Calculated properties

- CCHCCHCHCC(ads) → CHCCHCHCC(ads) + C(ads) on Ru(101̄1): rev-vdW-DF2 (remark: not checked against measurements) reaction energy (each species adsorbed separately) -0.64 eV